PBEsol run on Ir (space group Fm-3m), randomly placed Re atoms on Ir sites, 12.0 per 100 lattice sites finished: g(EF), electronic density of states per atom at the Fermi level = 0.84 states/(eV atom)
RPBE on rescaled r2SCAN geometries run on cubic TaN (tantalum(III) nitride) (space group Fm-3m), unsupported (110) film with a thickness of 0.78 nm, made, thickness of 5 atomic planes finished: g(EF), electronic density of states per atom at the Fermi level = 0.451 states/(eV atom)
PBEsol run on cubic Mo (molybdenum) (space group Im-3m), randomly distributed Ag_Mo substitutional defects, 3.0 defects per 100 lattice sites finished: g(EF), electronic density of states per atom at the Fermi level = 0.59 states/(eV atom)
r2SCAN run on VSi2 (space group P6222), free-standing 1.17 nm diameter [2-1-10] nanowire, 39 atoms per repeat, as V13Si26 (remark: partly reconstructed from the ideal cut; magnetic here, unlike the bulk, perhaps spuriously) finished: g(EF), electronic density of states per atom at the Fermi level = 0.365 states/(eV atom)
PBEsol run on tetragonal MoSi2 (moly disilicide) (space group I4/mmm), anti-site disordering, long-range order parameter S = 0.76 (S = 1 fully ordered, S = 0 fully random), ferromagnetic starting moments (remark: run without spin, though such a defect may be magnetic; relaxed without spin) finished: g(EF), electronic density of states per atom at the Fermi level = 0.29 states/(eV atom), per-atom energy increase over the pristine crystal = 0.292 eV/atom
PBEsol on rescaled r2SCAN geometries run on cubic AuAl2 (gold dialuminide) (space group Fm-3m), unsupported (110) film with a thickness of 1.7 nm, made, thickness of 8 atomic planes finished: g(EF), electronic density of states per atom at the Fermi level = 0.344 states/(eV atom)
PBEsol run on cubic ZrN (zirconium(III) nitride) (space group Fm-3m), randomly distributed Ru_Zr substitutional defects, concentration 6% on the zirconium sublattice, 2.9 per 100 sites overall finished: g(EF), electronic density of states per atom at the Fermi level = 0.33 states/(eV atom)
RPBE on rescaled r2SCAN geometries run on trigonal Ta2N (tantalum heminitride) (space group P-3m1), unsupported (0001) film with a thickness of 0.49 nm, made, 3-atomic-layer slab, Ta-terminated on both sides, unrelaxed spacing of 1.26 Å to the subsurface N layer finished: g(EF), electronic density of states per atom at the Fermi level = 0.500 states/(eV atom)